Formula & Symmetry & System & Functional & Remark & Result \\
\hline
niobium indium carbide MAX phase & P6$_3$/mmc, No. 194 & V$_{Nb}^{×}$ defect, simulation box of 32 atoms & GGA-PBEsol & - & density of states within about 0.4 eV of the Fermi energy 0.441 states/eV per atom \\
TiMo$_4$ intermetallic & R$\bar{3}$m, No. 166 & - & HSE12s & - & density of states within about 0.4 eV of the Fermi energy 0.464 states/eV per atom \\
Mg2Cu3P & P63/mmc & C substituting for P, 1 in 6 & r2SCAN+SOC & - & density of states within about 0.4 eV of the Fermi energy 0.201 states/eV per atom \\
CoCuF6 & R-3 & Rh substituting for Co, 1 in 4 & GGA-PBEsol & doubtful & density of states within about 0.4 eV of the Fermi energy 0.646 states/eV per atom; spin polarization near the Fermi level -24.73 %; total spin magnetic moment of the cell 4.623 Bohr magnetons; largest on-site spin moment 2.598 Bohr magnetons \\
platinum aluminum oxide PtAlO$_4$ & I4$_1$md, No. 109 & V$_{Al}^{×}$ defect, simulation box of 24 atoms & GGA-PBEsol & - & density of states within about 0.4 eV of the Fermi energy 0.608 states/eV per atom \\
Ca$_2$VIr$_3$ intermetallic & P6$_3$/mmc, No. 194 & Mo$_{V}$ defect, on 1 of 6 sublattice sites & r2SCAN+SOC & - & density of states within about 0.4 eV of the Fermi energy 0.711 states/eV per atom \\
SrAuF4 & I4/mcm & - & GGA-PBEsol & - & density of states within about 0.4 eV of the Fermi energy 0.441 states/eV per atom \\
Ba3Al5 & P63/mmc & Ga substituting for Al (3-fold site), 1 in 20 & HSE & - & density of states within about 0.4 eV of the Fermi energy 0.352 states/eV per atom \\
YB4 & P4/mbm & Al substituting for B (site 1 of 3), 1 in 32 & HSE & - & density of states within about 0.4 eV of the Fermi energy 0.105 states/eV per atom \\
Ti5Ga11 & P4mm & Cd substituting for Ga (site 7 of 7), 4.55% Cd & rMS-RPBEl & - & density of states within about 0.4 eV of the Fermi energy 0.396 states/eV per atom \\
Nb$_2$Mn$_2$FeAl intermetallic & Cmcm, No. 63 & - & MS1 & - & density of states within about 0.4 eV of the Fermi energy 0.835 states/eV per atom; spin polarization near the Fermi level 13.80 %; largest on-site spin moment 1.848 Bohr magnetons \\
cubic CaMn$_7$O$_{12}$ & - & F$_{O}$ defect, 8.33% F-doped & LDA & not the ground state & density of states within about 0.4 eV of the Fermi energy 0.491 states/eV per atom; spin polarization near the Fermi level -28.64 %; total spin magnetic moment of the cell 26.89 Bohr magnetons; largest on-site spin moment 3.772 Bohr magnetons \\
Pt2GeSi2 & P-1 & neutral Si vacancy (4-fold site), 30-atom cell & HSEsol & - & density of states within about 0.4 eV of the Fermi energy 0.263 states/eV per atom \\
WRh intermetallic & P$\bar{1}$, No. 2 & - & r2SCAN+rVV10 & - & density of states within about 0.4 eV of the Fermi energy 0.718 states/eV per atom \\
molybdenum vanadium selenide MoV$_3$Se$_8$ & Pm, No. 6 & B$_{i}^{×}$ defect, simulation box of 24 atoms & r2SCAN+rVV10 & doubtful & density of states within about 0.4 eV of the Fermi energy 0.346 states/eV per atom; spin polarization near the Fermi level -12.35 %; total spin magnetic moment of the cell 2.497 Bohr magnetons; largest on-site spin moment 1.276 Bohr magnetons \\
MnFe$_2$Pt$_2$Ni$_5$ intermetallic & P4/mmm, No. 123 & Au$_{Ni}$ defect (next to 4 Fe, 4 Ni and 4 Pt), 20% Au-doped & r²SCAN & - & density of states within about 0.4 eV of the Fermi energy 0.868 states/eV per atom; spin polarization near the Fermi level -51.99 %; total spin magnetic moment of the cell 13.34 Bohr magnetons; largest on-site spin moment 3.780 Bohr magnetons \\